Computed values

BaAg2MnS4 (I222)
functional: r²SCAN
formation energy: -0.92 eV/atom

LiSbF6 (lithium hexafluoroantimonate) (Fm-3m, no. 225)
functional: RPA@r²SCAN
formation energy: -2.62 eV/atom

Mn4SiC2As (P-6m2)
functional: LDA
remark: not the ground state; doubtful
formation energy: -0.14 eV/atom

TaSn3Se8 (P-3m1)
functional: LDA
remark: doubtful: it includes the strain energy of another functional's geometry
formation energy: -0.43 eV/atom

MoZrW2C4 (P2/m)
functional: r²SCAN+SOC
formation energy: -0.15 eV/atom

Pd5AgP (P4/mmm, no. 123)
functional: r²SCAN
formation energy: -0.33 eV/atom

Hf5Al2N3 (R-3m, no. 166)
functional: WC
remark: doubtful: it includes the strain energy of another functional's geometry
formation energy: -1.48 eV/atom

Hf2RuPdP2 (P-4m2, no. 115)
functional: MS1
formation energy: -0.78 eV/atom

Nb2ReSe4Te2 (P3m1, no. 156)
functional: TM
remark: doubtful: it includes the strain energy of another functional's geometry
formation energy: -0.57 eV/atom

KBiZr2O6 (R3, no. 146)
functional: HSE
formation energy: -2.73 eV/atom

MgSc2GeO6 (R3, no. 146)
functional: MS0
formation energy: -3.03 eV/atom

Ag2InAsSe4 (I-4, no. 82)
functional: HSE
formation energy: -0.25 eV/atom

NbWCr2 (Fm-3m)
functional: optB86b-vdW
formation energy: 0.02 eV/atom

Zr2WTiTe8 (C2/m)
functional: r²SCAN+rVV10
formation energy: -0.67 eV/atom

Ag4S3 (I41/amd, no. 141)
functional: HSE
remark: doubtful: it includes the strain energy of another functional's geometry
formation energy: 0.04 eV/atom

Mn2FeGe3 (Cmmm, no. 65)
functional: PET-OMat-S (machine-learned potential)
formation energy: -0.18 eV/atom

HfTiFe3Sb2 (R3m, no. 160)
functional: HSE
formation energy: 0.00 eV/atom

FrRb2TaTe4 (I-42m, no. 121)
functional: LAK
remark: doubtful: it includes the strain energy of another functional's geometry
formation energy: -0.91 eV/atom

CaZrTi2O7 (C2, no. 5)
functional: HSE
formation energy: -3.38 eV/atom
measured: CaZrTi2O7 (zirconolite, C2/c): formation enthalpy -3713.8 kJ/mol (298.15 K, oxide melt solution calorimetry)

Nb5CoSi2 (P-4m2, no. 115)
functional: PET-OMat-S (machine-learned potential)
formation energy: -0.28 eV/atom

H4Hg2N2BrCl (Pmm2, no. 25)
functional: MACE-MPA-0+D3(BJ) (machine-learned potential)
formation energy: -0.48 eV/atom

BaScTi2O6 (P4/mmm, no. 123)
functional: MACE-MPA-0 (machine-learned potential)
formation energy: -3.05 eV/atom

CrRh (Amm2, no. 38)
functional: GGA-PBEsol
formation energy: -0.06 eV/atom

Nb2VSi2 (P4/mbm)
functional: GGA-PBEsol
formation energy: -0.67 eV/atom

NbNi2 (P63/mmc, no. 194)
functional: GGA-PBEsol
formation energy: -0.22 eV/atom

HfCu2 (I4/mmm, no. 139)
functional: WC
formation energy: -0.13 eV/atom

FeCo4Si (C2/m)
functional: r²SCAN
remark: doubtful: it includes the strain energy of another functional's geometry
formation energy: -0.20 eV/atom

PbCdSnTe3 (P3m1)
functional: HSE
remark: doubtful: it includes the strain energy of another functional's geometry
formation energy: -0.37 eV/atom

In2AlAs3 (Cmcm, no. 63)
functional: r²SCAN
formation energy: -0.16 eV/atom

CoPt5 (P4/mmm, no. 123)
functional: RPA@PBEsol
remark: doubtful: it includes the strain energy of another functional's geometry
formation energy: -0.08 eV/atom

Mn2RuInN (P4/mmm, no. 123)
functional: SCAN
remark: doubtful
formation energy: -0.19 eV/atom

SrTiNiAs2 (I-4m2, no. 119)
functional: LDA
formation energy: -0.94 eV/atom